Calculated properties

formula & system & theory & remark & bond length averaged over the stretching bonds [angstrom] \\
\hline
α-cristobalite SiO2(101) with a single-silanol density of 4.9 nm⁻² & band of the antisymmetric C-H stretch of CH3 bonded to Hf (2 modes per cell) at the reacting site after the step O-H* + Hf(MeCp)2Me(OMe) → O-Hf(MeCp)2Me* + MeOH, 1.6 nm² cell & DFT-PBEsol & the product may have lower forms & 1.106 \\